Within r²SCAN, the (102) surface of WCoSi [Ama2] (no spin) is found to have a surface energy of 3.14 J/m2.
Within r²SCAN+rVV10, HfTe$_{8}$ [P$\bar{3}$1m, #162] is found to have a net spin moment of 0.00 Bohr magnetons per atom.
Au$_{5}$MgBa$_{4}$ [P2$_{1}$/m, #11] was studied in r²SCAN, where its E$_{form}$ equals -0.73 eV atom⁻¹.
Within r²SCAN, TaNbAuN [Cmcm] is found to have a net spin moment of 0.00 Bohr magnetons per atom.
Zr$_{4}$O$_{6}$(OH)$_{4}$·H$_{2}$O [C2/c, #15] was studied in DD-r²SCANH with spin-orbit coupling, where its minimum direct energy gap less the fundamental gap with the dielectric-dependent hybrid DD-r²SCANH equals 0.00 eV.
Pd$_{14}$MnLiS$_{16}$ [P1, #1] was studied in r²SCAN, where its modulus of rigidity (G) equals 29 GPa and its Young's modulus E equals 80 GPa.
Within HSE06, In$_{4}$SbAsP$_{2}$ [I$\bar{4}$2m, #121] is found to have a computed minimum direct band gap of 0.67 eV and a computed band gap with SOC of 0.53 eV.
NbTaNa$_{2}$Te$_{4}$ [Pmmn, #59] was studied in r²SCAN+rVV10, where its ρ$_{calc}$ equals 6.91 g/cc, its decomposition energy (negative if stable) equals 24 meV atom⁻¹ and its cohesive energy per atom equals 4.09 eV atom⁻¹.